First-principles data

* amorphous InGaZnO4 quenched at 3 K/ps, O atom (bonded to 1 In, 1 Ga and 1 Zn; 3.72 Å from the defect) at an O vacancy holding two H (charge +2; as one H on metal and a hydroxyl; the missing O was bonded to 1 In, 1 Ga and 2 Zn; nearest metals Ga at 1.9 Å, Zn at 2.1 Å, Zn at 2.5 Å, In at 2.6 Å and Ga at 3.5 Å): HSE06 on r2SCAN geometries (remark: such values missed their lab check; a learned potential made the glass; includes a lasting rearrangement of the glass) ¹⁷O C_Q 4.52 MHz
* amorphous SiO2 with 4.1 OH per nm², HfCl4 adsorbed on a full inhibitor layer of trimethoxy(propyl)silane (bound by Si(nPr)(OMe)3 + H* → SiC5H13O2* + CH4O; 2.8 per nm²), less one molecule per cell,, 1.45 nm² cell, gas at 10 Pa: transition-state theory on HSE06-D3(BJ)//r2SCAN+rVV10 (remark: not checked against measurements; one patch of a glass that a learned potential made; the slab has a lower form; with estimated vibrations) base-10 logarithm of the equilibrium fractional coverage of the intact adsorbate at 250 °C, without reactions -0.5